Calculated properties

Crystal	Symmetry	Case	Method	Remark	Seebeck coefficient at 900 K and a carrier concentration of 1e+18 cm⁻³ [μV/K]	Seebeck coefficient at 900 K and a carrier concentration of 1e+19 cm⁻³ [μV/K]	Seebeck coefficient at 900 K and a carrier concentration of 1e+20 cm⁻³ [μV/K]	Seebeck coefficient at 900 K and a carrier concentration of 1e+21 cm⁻³ [μV/K]
TlCu3Se2	C2/m	electrons	r2SCAN+SOC	The undoped crystal's own electrons and holes change the coefficient by 10 μV/K or more up to 10¹⁸ per cm³ at 300 K, up to 10²⁰ at 600 K and up to 10²⁰ at 900 K, and the second set's often at heavier doping and lower temperature too. Those values hang on the gap, and on giving electrons and holes the same relaxation time. r2SCAN usually makes a gap too narrow. HSE06 gives these bands a gap of 0.62 eV	-91	-104	-175	-101
SrLa₂Se₄	I-42d, no. 122	electron transport	HSE06+SOC	-	-694	-497	-312	-161